DFT results

According to r2SCAN with semicore states, an In atom (bonded to 6 O at 2.11 to 2.27 Å) in amorphous indium-zinc oxide (5:1 In:Zn) (quenched structure 7, no defects) (remark: such values missed their lab check, which had only other elements; a learned potential made the glass) has a ¹¹⁵In quadrupolar coupling constant C_Q of 136 MHz. At the HSE06 on r2SCAN geometries level, an In atom (bonded to 5 O; 3.48 Å from the defect) at an O vacancy with one H 2.8 Å away (charge -1; as H on metal; the missing O was bonded to 4 In; the metals nearest to the vacant site are In at 1.8 Å, In at 2.1 Å, In at 2.1 Å, In at 2.6 Å and In at 3.7 Å) in amorphous In$_{2}$O$_{3}$ (remark: such values missed their lab check, which had only other elements; a learned potential made the glass; it may ionize in a larger cell; metals trap two of the electrons, and in HSE06 such forms are almost never as stable as charge +1) shows a ¹¹⁵In quadrupolar coupling constant C_Q of -239 MHz. According to LAK on r2SCAN geometries, an In atom (bonded to 6 O at 2.05 to 2.46 Å) in amorphous mixed oxide of indium, gallium and zinc in the atomic proportions 4:1:1 (quenched structure 6, no defects) (remark: such values missed their lab check, which had only other elements; a learned potential made the glass) has a ¹¹⁵In quadrupolar coupling constant C_Q of 215 MHz. According to DFT-r2SCAN, an In atom (bonded to 5 O; to 6 O without the defect; 2.79 Å from the defect) at an O vacancy with one H 2.1 Å away (charge -1; as H on metal; the missing O was bonded to 3 In and 1 Zn; the metals nearest to the vacant site are In at 1.6 Å, In at 1.8 Å, Zn at 2.4 Å, In at 2.8 Å and In at 3.5 Å) in amorphous In-Ga-Zn oxide (In:Ga:Zn = 10:1:1) (remark: such values missed their lab check, which had only other elements; a learned potential made the glass; it may ionize in a larger cell; metals trap two of the electrons, and in HSE06 such forms are almost never as stable as charge +1) has a ¹¹⁵In quadrupolar coupling constant C_Q of -308 MHz and a η$_{Q}$ of 0.58. At the LAK on r2SCAN geometries level, an In atom (bonded to 6 O; 3.91 Å from the defect) at an O vacancy (charge 0; the missing O was bonded to 2 In and 2 Ga; nearest metals Ga at 1.7 Å, In at 1.9 Å, Ga at 2.6 Å, In at 2.7 Å and Ga at 3.6 Å) in amorphous mixed oxide of indium, gallium and zinc in the atomic proportions 2:3:1 (remark: such values missed their lab check, which had only other elements; a learned potential made the glass) shows a ¹¹⁵In quadrupolar coupling constant C_Q of 141 MHz. At the LAK on r2SCAN geometries level, an In atom (bonded to 6 O; to 7 O without the defect; 2.58 Å from the defect) at interstitial H (charge +1; as a hydroxyl; nearest metals Ga at 2.5 Å, In at 2.5 Å, In at 2.6 Å, In at 2.6 Å and In at 3.1 Å) in amorphous indium-gallium oxide (3:1 In:Ga) (remark: such values missed their lab check, which had only other elements; a learned potential made the glass) shows a ¹¹⁵In quadrupolar coupling constant C_Q of 172 MHz. At the DFT-r2SCAN level, an In atom (neighbours O at 2.09, 2.09, 2.28, 2.31 and 2.40 Å; H at 1.89 Å; nearest metal Ga at 2.99 Å; 1.89 Å from the defect) at interstitial H (charge -1; as H on metal; nearest metals In at 1.9 Å, In at 2.0 Å, In at 2.3 Å, Ga at 3.2 Å and In at 3.3 Å) in amorphous indium-gallium oxide (2:1 In:Ga) (remark: such values missed their lab check, which had only other elements; a learned potential made the glass; usually not the lowest form at this charge) shows a ¹¹⁵In quadrupolar coupling constant C_Q of 192 MHz and a η$_{Q}$ of 0.10. At the LAK on r2SCAN geometries level, an In atom (bonded to 5 O; 2.94 Å from the defect) at an O vacancy holding two H (charge +2; as one H on metal and a hydroxyl; the missing O was bonded to 2 In and 1 Ga; nearest metals Ga at 1.8 Å, In at 2.3 Å, In at 2.4 Å, Zn at 3.4 Å and Zn at 3.7 Å) in amorphous mixed oxide of indium, gallium and zinc in the atomic proportions 5:1:6 (remark: such values missed their lab check, which had only other elements; a learned potential made the glass) shows a ¹¹⁵In quadrupolar coupling constant C_Q of 172 MHz. At the DFT-r2SCAN level, an In atom (bonded to 4 O and 2 H; to 5 O without the defect; 2.00 Å from the defect) at an O vacancy holding two H (charge 0; as two H on metals; the missing O was bonded to 2 In and 2 Zn; nearest metals Zn at 1.9 Å, In at 2.4 Å, Zn at 2.6 Å, In at 2.8 Å and Zn at 3.0 Å) in amorphous In-Zn oxide (In:Zn = 1:2) (remark: such values missed their lab check, which had only other elements; a learned potential made the glass; the sign means little, as η is near 1) shows a ¹¹⁵In quadrupolar coupling constant C_Q of 195 MHz and a η$_{Q}$ of 0.96. According to LAK on r2SCAN geometries, an In atom (bonded to 5 O at 2.13 to 2.22 Å) in amorphous In-Zn oxide (In:Zn = 2:1) (defect-free, quenched sample 3) (remark: such values missed their lab check, which had only other elements; a learned potential made the glass; the sign means little, as η is near 1) has a ¹¹⁵In quadrupolar coupling constant C_Q of -142 MHz. According to LAK on r2SCAN geometries, an In atom (bonded to 6 O at 2.13 to 2.26 Å) in amorphous In-Ga-Zn oxide (In:Ga:Zn = 3:1:1) (defect-free, quenched sample 6) (remark: such values missed their lab check, which had only other elements; a learned potential made the glass) has a ¹¹⁵In quadrupolar coupling constant C_Q of 128 MHz. At the DFT-r2SCAN level, an In atom (bonded to 6 O; 3.08 Å from the defect) at interstitial H (charge -1; as H on metal; nearest metals In at 1.9 Å, In at 2.2 Å, In at 2.7 Å, In at 2.8 Å and Ga at 2.9 Å) in amorphous mixed oxide of indium, gallium and zinc in the atomic proportions 3:2:1 (remark: such values missed their lab check, which had only other elements; a learned potential made the glass; usually not the lowest form at this charge) shows a ¹¹⁵In quadrupolar coupling constant C_Q of 169 MHz and a η$_{Q}$ of 0.41. At the LAK on r2SCAN geometries level, an In atom (neighbours O at 2.07, 2.07, 2.13, 2.17 and 2.18 Å; nearest metal Ga at 3.14 Å; 2.66 Å from the defect) at interstitial H (charge +1; as a hydroxyl; nearest metals In at 2.7 Å, In at 2.7 Å, In at 2.8 Å, Ga at 3.0 Å and Ga at 3.4 Å) in amorphous indium-gallium oxide (1:1 In:Ga) (remark: such values missed their lab check, which had only other elements; a learned potential made the glass; the sign means little, as η is near 1) shows a ¹¹⁵In quadrupolar coupling constant C_Q of 67 MHz and a η$_{Q}$ of 0.90. At the r2SCAN with semicore states level, an In atom (bonded to 6 O at 2.08 to 2.41 Å) in amorphous In-Ga-Zn oxide (In:Ga:Zn = 2:1:3) (defect-free, quenched sample 5) (remark: such values missed their lab check, which had only other elements; a learned potential made the glass) shows a ¹¹⁵In quadrupolar coupling constant C_Q of 186 MHz. According to LAK on r2SCAN geometries, an In atom (bonded to 5 O; to 6 O without the defect; 2.69 Å from the defect) at an O vacancy holding one H (charge +1; as H on metal; the missing O was bonded to 3 In and 1 Zn; nearest metals In at 2.0 Å, In at 2.3 Å, Zn at 2.6 Å, In at 2.7 Å and In at 3.6 Å) in amorphous In-Zn oxide (In:Zn = 1:3) (remark: such values missed their lab check, which had only other elements; a learned potential made the glass) has a ¹¹⁵In quadrupolar coupling constant C_Q of 207 MHz. According to LAK on r2SCAN geometries, an In atom (with a share of the trapped electrons; neighbours O at 2.14, 2.25, 2.35, 2.54 and 2.54 Å; nearest metal Ga at 2.70 Å; 3.58 Å from the defect) at interstitial H (charge -1; as a hydroxyl; nearest metals Zn at 2.5 Å, Zn at 2.5 Å, Ga at 2.6 Å, Ga at 2.6 Å and Ga at 2.9 Å) in amorphous mixed oxide of indium, gallium and zinc in the atomic proportions 1:2:1 (remark: such values missed their lab check, which had only other elements; a learned potential made the glass; metals trap two of the electrons, and in HSE06 such forms are almost never as stable as charge +1; includes a lasting rearrangement of the glass) has a ¹¹⁵In quadrupolar coupling constant C_Q of -467 MHz and a η$_{Q}$ of 0.15. According to LAK on r2SCAN geometries, an In atom (bonded to 5 O; 3.76 Å from the defect) at an O vacancy (charge 0; the missing O was bonded to 1 In, 1 Ga and 1 Zn; nearest metals Ga at 1.6 Å, In at 1.6 Å, Zn at 2.0 Å, In at 3.3 Å and Zn at 3.4 Å) in amorphous mixed oxide of indium, gallium and zinc in the atomic proportions 2:1:2 (remark: such values missed their lab check, which had only other elements; a learned potential made the glass) has a ¹¹⁵In quadrupolar coupling constant C_Q of -152 MHz. According to DFT-r2SCAN, an In atom (bonded to 6 O; 3.34 Å from the defect) at an O vacancy (charge +2; the missing O was bonded to 1 In and 2 Ga; nearest metals Ga at 2.1 Å, Ga at 2.2 Å, In at 2.9 Å, In at 3.3 Å and Ga at 3.4 Å) in amorphous In-Ga oxide (In:Ga = 1:2) (remark: such values missed their lab check, which had only other elements; a learned potential made the glass) has a ¹¹⁵In quadrupolar coupling constant C_Q of -285 MHz and a η$_{Q}$ of 0.83. According to DFT-r2SCAN, an In atom (bonded to 6 O; 3.05 Å from the defect) at an O vacancy with one H 3.6 Å away (charge -1; as H on metal; the missing O was bonded to 3 In and 1 Ga; the metals nearest to the vacant site are Zn at 1.5 Å, Ga at 1.6 Å, In at 2.5 Å, Zn at 2.8 Å and Zn at 3.5 Å) in amorphous mixed oxide of indium, gallium and zinc in the atomic proportions 3:1:2 (remark: such values missed their lab check, which had only other elements; a learned potential made the glass; it may ionize in a larger cell; metals trap two of the electrons, and in HSE06 such forms are almost never as stable as charge +1) has a ¹¹⁵In quadrupolar coupling constant C_Q of 262 MHz and a η$_{Q}$ of 0.65.